DFT results

- non-crystalline Si–Al–Y–O (18.2 at.% Si, 12 at.% Al, 6.2 at.% Y and 63.6 at.% O): r2SCAN meta-GGA (remark: a learned potential made the glass) zero-frequency dielectric constant 7.17